| compound | symmetry | case | functional | remark | result | measured |
|---|---|---|---|---|---|---|
| Ca3Cu4Ga4 | I-42m | Al substituting for Ga, 1 in 12 | r²SCAN | - | cell parameter a 7.495 Å; cell length c 7.448 Å; average distance from the dopant site to its 4 nearest neighbors 2.463 Å; volume change per atom 0.203 % | - |
| hexagonal GaInO3 | P63/mmc | nickel atom occupying a gallium lattice site, 1/8 substitution | r²SCAN | - | cell parameter a 3.328 Å; cell length c 11.95 Å; average distance from the dopant site to its 5 nearest neighbors 1.914 Å; volume change per atom -0.369 % | - |
| BaHfO8V2 | P-3m1 | nitrogen atom occupying an oxygen lattice site (3-fold site), 4.17% N doping | PBEsol | - | calculated largest energy gap near the Fermi level 2.032 eV; calculated energy gap between occupied and unoccupied states 0.441 eV | - |
| CaMg3Sr2 | - | thin film exposing the (110) face, roughly 9 angstroms thick, using the ordered phase's crystallographic axes, outermost calcium atoms replaced by barium | HISS+SOC | - | calculated bandgap energy 0.0 eV | - |
| BaLiSb | P63/mmc | zinc atom occupying a lithium lattice site, 1/8 substitution | DD-r2SCANH | - | calculated energy gap between occupied and unoccupied states 0.000 eV | - |
| RuVW (100) | P4/nmm | film thickness 4.5 Å | r²SCAN | doubtful | mean nearest-neighbor separation 2.447 Å; film thickness (nucleus to nucleus) 3.563 Å; minimum nearest-neighbour distance 2.378 Å | - |
| Cu5In (10-10) | P-62m | film thickness 15.9 Å | HISS | - | calculated bandgap energy 0.0 eV | - |
| Ca4MgSn3 | C2/c | neutral nitrogen interstitial, 32-atom supercell | PBEsol | - | maximum host-atom displacement 0.127 Å | - |
| NbNiV | Amm2 | zirconium atom occupying a vanadium lattice site (site 1 of 3), 1/12 substitution | HSE03 | - | DOS near EF (about ±0.4 eV) 0.845 states/eV per atom | - |
| NpAl4 | Imma | (100) surface, 8.8 Å film | SOGGA | not the ground state; doubtful | work function φ 3.7 eV | - |
| Nb8Ge | Fmmm | - | PBEsol | without LO-TO splitting | top zone-centre optical mode 229 cm⁻¹ | - |
| ordered Cd0.4Hg0.4Zn0.2S (100) | I-4m2 | film thickness 6.1 Å | HSE06 | - | E_surf 0.4 J m-2 | - |
| TeZr3 | - | thin film exposing the (110) face, about 10 Å thick, with selenium in place of the outermost tellurium | LDA | - | work function φ 4.1 eV | - |
| Mn3TaTi2 (110) | P4/mmm | film thickness 8.4 Å | r²SCAN | doubtful | E_surf 2.1 J m-2 | - |
| NiRu4 (110) | Immm | film thickness 8.6 Å | PBEsol | - | work function φ 5.2 eV | - |
| V5WRu4 | P4/mmm | (110) surface, 4.2 Å film | r²SCAN | - | work function φ 4.6 eV | - |
| BaIr2Sn2 | Cmme | - | r2SCAN+SOC | - | DOS near EF (about ±0.4 eV) 0.552 states/eV per atom | - |
| ordered In0.5GaAl0.5NP | Pm | - | r²SCAN | - | nearest-neighbor distance averaged over Ga atoms 1.993 Å; nearest-neighbor distance averaged over In atoms 2.236 Å | - |
| KNaO4PTl | I-4 | - | r²SCAN | doubtful: the cell and its end members may not have kept one structure | enthalpy of mixing ΔH_mix from the I-42m end members Na2TlPO4 and K2TlPO4 -10.52 meV/atom | - |
| Cd6S2Se3Te (10-10) | P31m | film thickness 12.9 Å | HSE12s | - | calculated bandgap energy 2.3 eV | - |
| MnSn2Te4 (110) | C2/m | film thickness 11.7 Å | TM | - | magnetic moment per atom 0.5 Bohr magnetons per atom | - |
| SrPdIn | Pnma | (001) surface, 8.5 Å film | PBEsol | - | DOS near EF (about ±0.2 eV) 0.634 states/eV per atom | - |
| ordered SnTe0.25S1.75 | - | two-dimensional structure | HISS+SOC | - | calculated largest energy gap near the Fermi level 1.582 eV; calculated energy gap between occupied and unoccupied states 1.582 eV | - |
| Co2Pt (001) | I41/amd | film thickness 11.0 Å | PBEsol | - | mean nearest-neighbor separation 2.488 Å; film thickness (nucleus to nucleus) 9.040 Å; minimum nearest-neighbour distance 2.422 Å | - |
| CuGaMg2Se4 | I-42m | iodine atom occupying a selenium lattice site, 1/20 substitution | r2SCAN+D3(BJ)-ATM | doubtful: it includes the strain energy of another functional's geometry | substitution energy 1.6 eV | - |
| As3Ga7Sb4 | Cm | neutral antimony-on-gallium antisite (site 4 of 7), 42 atoms per supercell, pure elements as reference | HSE06 | doubtful: it includes the strain energy of another functional's geometry | defect formation energy 1.9 eV | - |
| AgAl6 (001) | I4/mmm | film thickness 13.7 Å | LDA | - | work function φ 4.2 eV | - |
| FeNi4Pt3 | Immm | - | HSE06 | doubtful: it includes the strain energy of another functional's geometry | E_form -0.4 eV/atom | - |
| C3Hf3N2Zr2 | Cm | sulfur atom occupying a carbon lattice site (site 1 of 3), 1/9 substitution | SCAN+rVV10 | - | DOS near EF (about ±0.4 eV) 0.197 states/eV per atom | - |
| ordered In0.5Al0.5P0.5Sb0.5 | P2221 | arsenic atom occupying an antimony lattice site, 12.5% As doping | GW (G0W0@r2SCAN) | doubtful: differences from other cells or methods may come from unequal k-meshes, smearings or other settings | calculated largest energy gap near the Fermi level 1.014 eV; calculated energy gap between occupied and unoccupied states 1.014 eV | - |
| Cs3RbNa2As2 | P3m1 | (11-20) surface, 5.4 Å film | PBEsol | - | E_surf 0.2 J m-2 | - |
| stannite Cu2HgSe4Sn | - | niobium atom occupying a tin lattice site, 1/4 substitution | HSE06 | - | calculated largest energy gap near the Fermi level 0.463 eV | undoped Cu2HgSe4Sn (stannite, I-42m): band gap 0.17 eV (300 K, direct) |